DFT results

polar o-phase Hf<sub>0.5</sub>Zr<sub>0.5</sub>O<sub>2</sub> (Pca2_1) doped with La on 6.25% of cation sites, with 1.56% of the O sites vacant for charge compensation and a further 1.56% vacant uncompensated, stress-free, one quasi-random Hf15Zr15La2O62 cell, uniform polarization reversal with the polar and spacer layers swapping roles by r2SCAN+rVV10 => transition-state volume per cation 34.16 Å³, theoretical energy gap (at the transition state) 1.0 eV
polar orthorhombic (Pca21) Hf0.5Zr0.5O2 with Mg on 6.25% of the cation sites and compensating vacancies on 3.12% of the O sites, (111) film at 0% biaxial strain, one quasi-random Hf15Zr15Mg2O62 cell, lowest unconstrained path found for polarization reversal in 32 formula units by r2SCAN+rVV10 => transition-state volume per cation 33.37 Å³, theoretical energy gap (at the transition state) 4.5 eV